Calculated properties

compound	space group	method	remark	energy relative to the composition-weighted average of TiBr2I and TiCl2I in their Cmcm forms [meV per atom]
Ti2BrCl3I2	Pm	N12	doubtful: it includes the strain energy of another functional's geometry	-2.972